Computed values

- KIn₃Cl₄ [P2₁/m, #11]: r2SCAN+rVV10 mass per unit volume 3.75 g/cc, decomposition energy (negative if stable) 51 meV atom⁻¹, energy of cohesion 3.06 eV atom⁻¹
- Sr₃O(OH)₄ [R3̄m, #166]: PET-MAD, harmonic (on a structure that the potential relaxed and DFT didn't) lowest zone-center optical phonon frequency (MLIP, imaginary shown as negative) 25 cm-1, highest zone-centre mode wavenumber from an ML force field neglecting LO/TO splitting 3830 cm-1, lowest cell-doubling zone-boundary phonon frequency (MLIP, imaginary modes shown as negative) 15 cm-1, most negative phonon frequency (MLIP, 0 if no imaginary modes) 0 cm-1, phonon ω_max (MLIP) 3840 cm-1, MLIP-predicted mean phonon wavenumber 677 cm-1
- Cs₃TeI [P2₁/m, #11]: r2SCAN+rVV10 mass per unit volume 3.89 g/cc, decomposition energy (negative if stable) 59 meV atom⁻¹, energy of cohesion 2.67 eV atom⁻¹
- +2%-strained Pd(100) surface at 540 K under an incident Pd flux of 0.3 ML/s: VASP (PBE) terrace migration energy E_m 0.761 eV, base-10 logarithm of the areal density of islands in cm⁻² 12.09, share of the seed surface remaining bare after 1 ML of growth 10.9 %, fraction of atoms that exchange places with seed atoms 0.0 %